α-cristobalite SiO2(101) with 4.9 single silanols per nm², reaction O-H* + B(OMe)3 → O-B(OMe)2* + MeOH (first ligand exchange), 1.63 nm² cell by transition-state theory on HSE06-D3(BJ)//r2SCAN+rVV10 with a ωB97M-V cluster correction (remark: r2SCAN+rVV10 missed its lab check on barriers) -> log_10 k(100 °C) for barrier crossing by the adsorbed reactant (k in s⁻¹) -3.4, log_10 k(200 °C) for barrier crossing by the adsorbed reactant (k in s⁻¹) -0.3, log_10 k(300 °C) for barrier crossing by the adsorbed reactant (k in s⁻¹) 1.8, log_10 k(400 °C) for barrier crossing by the adsorbed reactant (k in s⁻¹) 3.2